r2SCAN meta-GGA gives an O vacancy near the interface of amorphous ZrO2 on amorphous Al2O3 (0.6 Å into the amorphous ZrO2 from interface 1, total charge +2, reaction: H in the O vacancy + H on a nearby anion → the vacancy + H2) (remark: one path at one site in one model; the start is hardly a minimum; the reactants have a lower arrangement; not checked against measurements) a forward activation energy of 0.02 eV.

HISS gives a threefold-coordinated Si atom bonded to one Ge, one O and one Si near the interface of SiO2 with Si0.5Ge0.5(001) pseudomorphically strained to Si (0.7 Å into the Si0.5Ge0.5 from interface 2, total charge 0, reaction: Si-H + H2O → Si-OH + H2) (remark: one path at one site in one model; the bonds that change differ from those named; an end point may not be fully relaxed; not checked against measurements) a forward activation energy of 1.76 eV, a reverse barrier of 1.64 eV and a ΔE = E_final − E_initial of 0.12 eV.